Computed values

At the PET-OMAD-S (machine-learned potential) level, a neutral Zr monovacancy (V_{Zr}) (site 1 of 2) in zirconium niobium carbide (Zr₃NbC₄) in R-3m, rhombohedral (32-atom cell, from the pure elements) shows a formation energy of 8.50 eV.

According to DFT (PBE), a (110)-oriented surface of GeNiSi in F-43m, cubic (7.9 Å film) has a calculated band gap of 0.00 eV.

According to r2SCAN meta-GGA, a (010)-oriented surface of intermetallic TiTaAl₄ in Amm2, orthorhombic (7.7 Å film) has a work function of 4.40 eV.

According to rVV10, a two-dimensional crystal of In₂SSe in R3m, rhombohedral (2 layers) has an electron affinity of 4.93 eV.

At the r2SCAN meta-GGA level, a (110)-oriented surface of titanium tin sulfide (TiSnS₄) in Imma, orthorhombic (7.6 Å film) shows an ionization potential of 6.44 eV.

At the MACE-MPA-0+D3(BJ) (machine-learned potential) level, In3GaO6 in R3 shows a volume of 12.1 Å³/atom.

According to HSE06@PBE, MoS₂Se₆W₃ in P3m1, trigonal has a calculated widest gap near the Fermi level of 1.031 eV and a calculated gap between filled and empty levels of 1.031 eV.

According to optB86b-vdW, SnPtSe4 in P-3m1 has a density of states within about 0.4 eV of the Fermi level of 0.237 states/eV per atom.

At the DFT (PBE) level, dhcp palladium in P6₃/mmc, hexagonal shows a density of states within about 0.2 eV of the Fermi level of 2.118 states/eV per atom and a mean Fermi velocity of 2.388 10⁵ m/s.

At the r2SCAN meta-GGA level, MgZn3O4 in Pm-3m shows a shear modulus (Hill average) of 88.51 GPa, a Young's modulus (Hill average) of 229.2 GPa, an energy of mixing from MgO and ZnO in the Fm-3m structure of -3.519 meV/atom, a Poisson's ratio (Hill average) of 0.295, a longitudinal speed of sound in a polycrystal of 7.042 km/s and a transverse speed of sound in a polycrystal of 3.798 km/s.

At the r2SCAN meta-GGA level, a (100)-oriented surface of hafnium germanide (Hf₃Ge₂) in P4/mbm, tetragonal (3.5 Å film) (remark: doubtful: it includes the strain energy of another functional's geometry) shows a surface energy of 2.34 J/m2.

According to DFT (PBE), a Cl atom occupying a F lattice site (Cl_{F}) in cubic calcium difluoride (1 in 16) has a lattice constant a of 5.617 Å, a mean distance from the doped site to its 4 nearest neighbours of 2.585 Å and a change in volume per atom of 5.990 %.

According to DFT (PBE), intermetallic Fe₃CoNi₂Sn₆ in Cmmm, orthorhombic has a mean distance from Ni to its 10 nearest neighbours of 2.649 Å.

At the DFT (PBE) level, CNZr₄ in Cmmm, orthorhombic shows a density of states within about 0.2 eV of the Fermi level of 0.628 states/eV per atom.

At the PET-OMat-S (machine-learned potential) level, a (11-20)-oriented surface of CuFeOSe in P3m1, trigonal (7.0 Å film) (remark: not the ground state) shows a surface energy of 0.36 J/m2.

According to SCAN, a (11-20)-oriented surface of scandium aluminum nitride (Sc₃AlN₄) in R-3m, rhombohedral (4.7 Å film) has an ionization potential of 3.52 eV.

According to DFT (PBEsol), a Mn atom occupying a Ni lattice site (Mn_{Ni}) in CaF2-type nickel disilicide (1 in 8) has a density of states within about 0.4 eV of the Fermi level of 0.240 states/eV per atom.

At the r2SCAN meta-GGA level, the (11-20) surface of GaAlNAs in P3m1 (7.1 Å film) shows an electron affinity of 4.35 eV.

According to DFT-LDA, a Zn atom occupying an Al lattice site (Zn_{Al}) (site 1 of 4) in intermetallic NaZrAl₄ in Pm, monoclinic (1 in 16) has a density of states within about 0.4 eV of the Fermi level of 0.463 states/eV per atom.

According to DFT (PBEsol), the (100) surface of FeVSi2 in P21 (4.6 Å film) (remark: doubtful) has a mean distance to the nearest neighbour of 2.243 Å, a distance between the film's outermost nuclei of 2.704 Å and a shortest distance between two atoms of 2.181 Å.

According to DFT (PBE), a two-dimensional crystal of S₃SeWZr has a density of states within about 0.4 eV of the Fermi level of 0.489 states/eV per atom.

At the HSE06 hybrid DFT level, wurtzite indium mononitride in P6₃mc, hexagonal shows a calculated band gap of 0.75 eV. In experiments on InN (P63mc), the band gap is 0.67 eV.

According to DFT-LDA, a Ga atom occupying a Ge lattice site (Ga_{Ge}) (site 1 of 5) in Ge₅N₈Si in Pm, monoclinic (1 in 10) (remark: doubtful) has a net spin moment of the cell of 0.267 μB and a largest spin moment on one atom of 0.161 μB.

At the AM05 level, a (11-20)-oriented surface of ferroelectric lithium metaniobate in R3c, rhombohedral (7.7 Å film) shows an ionization potential of 6.98 eV.